Compound  Symmetry  Method  Distance to the next valence band [eV]
TiCu4Se4  I-42m, No. 121  r2SCAN  0.00
C14H10N6O4Zn  Cc  r2SCAN+rVV10  0.00
C11H8Cl2N2OZn  C2/c, No. 15  r2SCAN+rVV10  0.09
TaNbO4  I41md  r2SCAN  0.00
Ca7H12Cl2  P-6, No. 174  r2SCAN  0.00
Tl3TeO3F3  R3m  r2SCAN  0.20
YN  P63/mmc, No. 194  r2SCAN  1.20
ZrLa2N2Te2  I4/mmm, No. 139  r2SCAN  0.00